polar o-phase (Pca21) Hf0.5Zr0.5O2 (001) layer between two grounded Cu (001) contacts, 8 cation planes thick, ordered alloy, fcc Cu strained to fit the film, abrupt single-domain model, polarization counted from cubic fluorite, at the interface that the polarization points away from by r²SCAN+rVV10 (remark: not checked against measurements) => d_int (last cation plane of the film to first plane of the electrode) 2.74 Å, first-layer buckling of the electrode 0.02 Å, electrode Bader charge (half nearest the interface) 2.32 e/nm², average Bader charge of the film's outermost O atoms -1.24 e, largest outward offset of the film's O from its terminal cation layer 1.26 Å
short-circuited MoN(0001)/GaN(0001)/MoN(0001) capacitor with a wurtzite film and N-terminated electrodes, 8 cation planes thick, NiAs-type MoN strained to fit the film, abrupt single-domain model, at the interface that the polarization points away from by r²SCAN+rVV10 (remark: not checked against measurements; an electrode reconstructed) => d_int (last cation plane of the film to first plane of the electrode) 2.06 Å, first-layer buckling of the electrode 0.19 Å, electrode Bader charge (half nearest the interface) -1.78 e/nm², average Bader charge of the film's outermost N atoms -1.02 e, largest outward offset of the film's N from its terminal cation layer 0.65 Å
ferroelectric orthorhombic (Pca2_1) Hf0.5Zr0.5O2(001) sandwiched between short-circuited Si-terminated CoSi2(001) electrodes, 8 cation planes thick, ordered alloy, fluorite-type CoSi2 strained to fit the film, abrupt single-domain model, polarization counted from cubic fluorite, with 1 O removed for each outermost cation at its top interface, polarized toward the top interface, at the interface that the polarization points toward by r²SCAN+rVV10 (remark: not checked against measurements; the electrode is strained by up to 5.1%; the film reconstructed here) => d_int (last cation plane of the film to first plane of the electrode) 2.16 Å, first-layer buckling of the electrode 0.02 Å, electrode Bader charge (half nearest the interface) -6.27 e/nm²
zero-bias junction of FE ZrO2(001) (Pca2_1) with N-terminated MoN(0001) on both sides, 8 cation planes thick, NiAs-type MoN strained to fit the film, abrupt single-domain model, polarization counted from cubic fluorite, at the interface that the polarization points away from by r²SCAN+rVV10 (remark: not checked against measurements; the electrode is strained by up to 7.6%; an electrode reconstructed) => d_int (last cation plane of the film to first plane of the electrode) 3.83 Å, first-layer buckling of the electrode 0.36 Å, electrode Bader charge (half nearest the interface) 1.98 e/nm², average Bader charge of the film's outermost O atoms -1.21 e, largest outward offset of the film's O from its terminal cation layer 1.30 Å
SrRuO3/t-BaTiO3 (P4mm)/SrRuO3 (001) junction with SrO-terminated electrodes at zero bias (short circuit), 13 cation planes thick, ending in TiO2, cubic perovskite SrRuO3 strained to fit the film, abrupt single-domain model, at the interface that the polarization points toward by r²SCAN+rVV10 (remark: not checked against measurements) => d_int (last cation plane of the film to first plane of the electrode) 1.88 Å, first-layer buckling of the electrode 0.06 Å, electrode Bader charge (half nearest the interface) 1.01 e/nm², average Bader charge of the film's outermost O atoms -1.31 e, largest outward offset of the film's O from its terminal cation layer -0.03 Å
a shorted capacitor of polar (Pca21) Hf0.5Zr0.5O2 (111) between Ru(0001) electrodes, 6 cation planes thick, ordered alloy, hcp Ru strained to fit the film, abrupt single-domain model, polarization counted from cubic fluorite, with 1/2 O removed and 1/2 N added for each outermost cation at its top interface, polarized toward the top interface, at the interface that the polarization points toward by r²SCAN+rVV10 (remark: not checked against measurements) => d_int (last cation plane of the film to first plane of the electrode) 2.59 Å, first-layer buckling of the electrode 0.13 Å, electrode Bader charge (half nearest the interface) 0.55 e/nm², average Bader charge of the film's outermost N atoms -1.34 e, average Bader charge of the film's outermost O atoms -1.29 e, largest outward offset of the film's N from its terminal cation layer 1.26 Å
a shorted capacitor of polar (Pca21) Hf0.5Zr0.5O2 (001) between TaN(110) electrodes, 8 cation planes thick, ordered alloy, rock-salt TaN strained to fit the film, abrupt single-domain model, polarization counted from cubic fluorite, at the interface that the polarization points toward by r²SCAN+rVV10 (remark: not checked against measurements; the film reconstructed here) => d_int (last cation plane of the film to first plane of the electrode) 2.23 Å, first-layer buckling of the electrode 0.67 Å, electrode Bader charge (half nearest the interface) 0.33 e/nm², average Bader charge of the film's outermost O atoms -1.33 e, largest outward offset of the film's O from its terminal cation layer 1.01 Å
zero-bias (short-circuit) capacitor with W(110) contacts on both faces of a P42/nmc ZrO2(100) layer, 8 cation planes thick, clamped to the polar phase's lattice, pseudocubic indices, fourfold axis in the plane along the polar phase's long axis, bcc W strained to fit the film, abrupt single-domain model, at the narrower of its two interfaces by r²SCAN+rVV10 (remark: not checked against measurements) => d_int (last cation plane of the film to first plane of the electrode) 2.65 Å, first-layer buckling of the electrode 0.24 Å, electrode Bader charge (half nearest the interface) 2.30 e/nm², average Bader charge of the film's outermost O atoms -1.27 e, largest outward offset of the film's O from its terminal cation layer 1.22 Å